DFT results

Within r2SCAN, against HSE06's band edges, K_Cd in orthorhombic BeCd₃O₄ (Pmn2₁, orthorhombic) is found to have an acceptor ionization energy of 0.77 eV and a depth of the defect's deepest level from the nearer band edge of 0.77 eV.
CaGa2P2 (P63/mmc) was studied in r2SCAN meta-GGA, where its net magnetic moment μ equals 0.0 μB/atom.
monoclinic MoO₂₈Sc₈Si₇ (Cm, monoclinic) was studied in r2SCAN0 (remark: the magnetic order is undecided), where its net magnetic moment μ equals 0.0 μB/atom.
orthorhombic NiO₃₂Sn₃Zr₁₂ (Fmm2, orthorhombic) (spin polarization neglected) was studied in r2SCAN meta-GGA, where its cell volume per atom equals 11 Å^3/atom.
Within r2SCAN meta-GGA, monoclinic CaRuSi₂ (P2₁/m, monoclinic) is found to have a cell volume per atom of 18 Å^3/atom.
Within HSE06 hybrid DFT, tetragonal AgCuHgSe₄Sn (I4̄, tetragonal) is found to have a calculated minimum direct band gap of 0.26 eV.
orthorhombic La₂O₅Sr₂ (Cmce, orthorhombic) was studied in G0W0 with the Bethe-Salpeter equation (from r2SCAN), where its calculated exciton binding energy E_b accounted for in the optical band gap equals 0.53 eV.
Within HSE06 hybrid DFT, cubic Al₄GeS₄ (Pa3̄, cubic) is found to have a calculated band gap of 3.5 eV.
Within r2SCAN meta-GGA, PaZnGe2 (P4/mmm) is found to have a cell volume per atom of 19 Å^3/atom.
TiAg20Au15 (Pmm2) was studied in r2SCAN meta-GGA (remark: the magnetic order is undecided), where its largest site-resolved magnetic moment equals 1.15 μ_B, its μ_0M_s equals 0.03 T and its absolute DOS spin polarization at E_F equals 10 %.
Within HSE06 with spin-orbit coupling, CdIn4As4Se (R3m) is found to have a calculated band gap of 0.3 eV.
layered LiO₂Rh was studied in r2SCAN+rVV10, where its formation energy equals -1.5 eV per atom.
Within HSE06 hybrid DFT, triclinic K₂MgMo₂O₈·2H₂O (P1̄, triclinic) is found to have a calculated minimum direct band gap of 5.96 eV.
Within HSE06 hybrid DFT, MgAl2GeN4 (I-42m) is found to have a cell volume per atom of 11 Å^3/atom.
The (102) face of tetragonal CSi₂ThW₂ (P4/mmm, tetragonal) was studied in r2SCAN meta-GGA, where its work function Φ equals 4.1 eV.
tetragonal Bi₄Ce₂Zn (P4̄m2, tetragonal) was studied in r2SCAN+rVV10, where its formation energy equals -0.7 eV per atom.